1. HfGe3O8 (P-1), P-1 order with 46% unlike pairs: PET-MAD-S 1.6+D3(BJ) (machine-learned potential) energy relative to the P2 ordering -1.892 meV per atom